Computed values

| Crystal | Space group | Case | Theory | Result |
|---|---|---|---|---|
| LiWAsO6 | P4_2nm | - | r2SCAN | mass density 6.68 g/cm³; formation energy with respect to competing phases 77 meV per atom; E_coh 5.18 eV per atom |
| lithium iron dioxide (LiFeO2) | Fd-3m | - | r2SCAN+U | mean atomic volume 9.1 A^3/atom |
| RaTiO3 | Pbcm | (121) surface | r2SCAN | E_surf 0.78 J/m² |
| Pd9Zn8Si2 | P4/mmm | - | r2SCAN | mass density 9.48 g/cm³; formation energy with respect to competing phases 25 meV per atom; E_coh 3.58 eV per atom; N(EF) 0.26 per eV per atom |
| B4AsP3 | P3m1 | - | the study of doping limits (r2SCAN+rVV10, against HSE06's band edges) | p-type doping limit above the VBM -1.37 eV; n-type doping limit (E_CBM − EF) -0.12 eV |
| Li2GeSe3 | P2_1/c | - | r2SCAN+rVV10 | mean atomic volume 22.5 A^3/atom |
| TiNiPd2 | P4/mmm | - | r2SCAN | mean atomic volume 13.7 A^3/atom |
| HfMoO4 | P2_1/c | - | r2SCAN | magnetization M 0.00 μ_B/atom |